Calculated properties

With GGA-PBEsol, we obtain for the band of the O-H stretch of hydrogen-bonded OH bonded to Si (the lower in wavenumber of 2 such; one mode per cell) at the reacting site after the step Hf-O-H* + InMe3 → Hf-O-InMe2* + CH4 (earlier: HfCl4 binds at O-H and loses Cl as HCl, then H2O replaces the grafted group's Cl with OH, releasing HCl (three times)) on alpha-cristobalite SiO₂ (101) surface carrying 4.9 × 10¹⁴ single silanols/cm² (lateral cell size 1.6 nm²) (remark: such values missed their lab check in r2SCAN+rVV10; noisy force constants; the product may have lower forms) a harmonic wavenumber of 2760 cm-1.